First-principles data

tetragonal OsFeSc4CsTe2 (P4/mmm) / r²SCAN / enthalpy of formation: -0.82 eV atom⁻¹